crystal  symmetry  case  method  IP [eV]
SrScCuTe3  P2_1/m  (010) slab, 10.5 Å film  r2SCAN  4.76
YHOSe  P2_1/m  (100) slab, 20.6 Å film  mBEEF  5.64